* chalcopyrite zinc silicon diarsenide: DFT (PBEsol) electronic permittivity 13.0; vs experiment: electronic permittivity 10.308 (in the basal plane)
* alpha-gallium(III) arsenate: optB88-vdW formation energy -1.59 eV per atom; vs experiment: formation enthalpy -240.6 kcal/mol (298 K)